Simulation summary

PBEsol predicts that wurtzite-structure GaN with 25% of its cation sites occupied by Sc ((0001) growth plane, -3% biaxial strain, disorder represented by a single quasi-random Ga36Sc12N48 supercell) (remark: not checked against measurements) has a clamped static relative permittivity perpendicular to the c axis of 10.50 and a static dielectric constant parallel to c at constant strain, ε_∥^S of 11.97. r2SCAN+rVV10 gives wurtzite-structure AlN containing 25 at.% calcium and 12.5 at.% tantalum relative to total cations (relaxed lattice parameters and positions (zero stress), one Al30Ca12Ta6N48 SQS, no configurational averaging) a clamped static relative permittivity perpendicular to the c axis of 10.91 and a static dielectric constant parallel to c at constant strain, ε_∥^S of 13.77. LDA gives wurtzite-structure AlN containing 16.7 at.% beryllium and 16.7 at.% titanium relative to total cations (relaxed lattice parameters and positions (zero stress), one Al32Be8Ti8N48 SQS, no configurational averaging) a clamped static relative permittivity perpendicular to the c axis of 10.53 and a static dielectric constant parallel to c at constant strain, ε_∥^S of 14.78. r²SCAN gives w-Zn0.67Mg0.33O with 12.5% Al and 6.25% compensating vacancies on the cation sublattice (relaxed lattice parameters and positions (zero stress), one Zn23Mg16Al6O48 SQS, no configurational averaging) (remark: not checked against measurements) a clamped static relative permittivity perpendicular to the c axis of 7.09 and a static dielectric constant parallel to c at constant strain, ε_∥^S of 8.70.